Calculated properties

Tl2BiAuBr6 in P1, triclinic by r2SCAN+rVV10 → energy separation between the two highest valence bands 0.33 eV
MgZr4(PO4)6 in Pc, monoclinic by DFT-r2SCAN → energy separation between the two highest valence bands 0.00 eV
Ag3CuS2 in R-3m, rhombohedral by r2SCAN+rVV10 → energy separation between the two highest valence bands 0.00 eV
ZnBeS2 in Cm, monoclinic by DFT-r2SCAN → energy separation between the two highest valence bands 0.01 eV
C3H7ClFN in P2_1/c, monoclinic by r2SCAN+rVV10 → energy separation between the two highest valence bands 0.00 eV
C6H6NO6P in P21 by r2SCAN+rVV10 → energy separation between the two highest valence bands 0.02 eV
C4H6AuClN2 in P-1 by r2SCAN+rVV10 → energy separation between the two highest valence bands 0.65 eV
Li2PrDyO2Se2 in P4mm, tetragonal by DFT-r2SCAN → energy separation between the two highest valence bands 0.00 eV
RbLiHfO3 in Cmcm, orthorhombic by DFT-r2SCAN → energy separation between the two highest valence bands 0.00 eV
K3InBi2 in Ibam by r2SCAN+rVV10 → energy separation between the two highest valence bands 0.00 eV
RbPaAs2O6 in R-3 by DFT-r2SCAN → energy separation between the two highest valence bands 0.14 eV
demicheleite-(Cl) (BiSCl) in Pnma, orthorhombic by r2SCAN+rVV10 → energy separation between the two highest valence bands 0.30 eV
Cu2P7 in C2/m, monoclinic by DFT-r2SCAN → energy separation between the two highest valence bands 0.16 eV
C11H14N4O7 in P-1, triclinic by r2SCAN+rVV10 → energy separation between the two highest valence bands 0.30 eV
KCN4HO5 in Cc, monoclinic by DFT-r2SCAN → energy separation between the two highest valence bands 0.00 eV
CsBe2(BO3)F2 in R32, rhombohedral by DFT-r2SCAN → energy separation between the two highest valence bands 0.00 eV
Pb2ThCl8 in Cm, monoclinic by r2SCAN+rVV10 → energy separation between the two highest valence bands 0.29 eV
KPrSeS in R3m, rhombohedral by r2SCAN+rVV10 → energy separation between the two highest valence bands 0.00 eV
Rb3YSb2O6 in P-3m1, trigonal by DFT-r2SCAN → energy separation between the two highest valence bands 0.64 eV
K2CuP3S9 in P21/c by r2SCAN+rVV10 → energy separation between the two highest valence bands 0.00 eV
HfTcFeSb in F-43m, cubic by DFT-r2SCAN → energy separation between the two highest valence bands 0.00 eV
ABW-type CsAlSiO4 by DFT-r2SCAN → energy separation between the two highest valence bands 0.00 eV
LiBaScTe3 in Cmcm, orthorhombic by r2SCAN+rVV10 → energy separation between the two highest valence bands 0.06 eV
ZnScInO4 in Imma, orthorhombic by DFT-r2SCAN → energy separation between the two highest valence bands 0.00 eV
Cs4AtBr3 in Cmmm, orthorhombic by r2SCAN+rVV10 → energy separation between the two highest valence bands 0.09 eV
Li4RaB2N4 in C2/c by DFT-r2SCAN → energy separation between the two highest valence bands 0.32 eV
NbVIr2Sn2 in Pm, monoclinic by DFT-r2SCAN → energy separation between the two highest valence bands 0.02 eV
(NH4)2PO3F·H2O in P2_1/c, monoclinic by r2SCAN+rVV10 → energy separation between the two highest valence bands 0.00 eV
C20H12ClO2PS in P-1, triclinic by r2SCAN+rVV10 → energy separation between the two highest valence bands 0.18 eV
Ta2FePdSn2 in I-42d by DFT-r2SCAN → energy separation between the two highest valence bands 0.00 eV
SrCa2CdF8 in Pmmm by DFT-r2SCAN → energy separation between the two highest valence bands 0.00 eV
rhombohedral CdTiO3 by DFT-r2SCAN → energy separation between the two highest valence bands 0.00 eV